Simulation summary

formula & symmetry & method & remark & energy of formation [eV per atom] \\
\hline
orthorhombic RuFe intermetallic & Cmmm & LAK & doubtful: it includes the strain energy of another functional's geometry & 0.06 \\
cubic CsMnH$_3$ (cesium manganese hydride) & Pm$\bar{3}$m & DFT-r2SCAN & - & -0.08 \\
rhombohedral Li$_2$TaNbO$_6$ (lithium tantalum niobium oxide) & R3 & DFT-PBEsol & - & -2.70 \\
tetragonal TlCu$_4$Se$_3$ (thallium copper selenide) & P4/mmm & revPBE & - & -0.16 \\
rhombohedral B$_5$As$_2$Sb$_3$ & R3m & TPSS & doubtful: it includes the strain energy of another functional's geometry & 0.29 \\
orthorhombic In$_2$TeS & Ima2 & optB88-vdW & - & -0.42 \\
monoclinic Co$_3$Fe intermetallic & C2/m & MACE-MPA-0 (machine-learned potential) & - & 0.03 \\
monoclinic Sn$_3$HfO$_8$ (tin hafnium oxide) & P2 & DFT-PBEsol & - & -2.22 \\
trigonal ZnSiN$_2$ & P3m1 & PBE+D3(BJ) & - & -0.55 \\
trigonal Al$_3$PAsSb & P3m1 & PET-MAD-S 1.6 (machine-learned potential) & - & -0.48 \\
tetragonal MgLu$_2$O$_4$ (magnesium lutetium oxide) & I4/mmm & AM05 & doubtful: it includes the strain energy of another functional's geometry & -3.04 \\
HfTi3O8 & C2/m & DFT-PBE & doubtful: it includes the strain energy of another functional's geometry & -3.15 \\
Hf2TiCN2 & I4mm & DFT-PBEsol & - & -1.65 \\
cubic MgZn$_{13}$ intermetallic & Fm$\bar{3}$c & SevenNet-l3i5 (machine-learned potential) & - & 0.00 \\
tetragonal BTaO$_4$ & I4$_1$/amd & SevenNet-l3i5 (machine-learned potential) & - & -2.68 \\
TmFeSi2 & Immm & DFT-PBE & - & -0.58 \\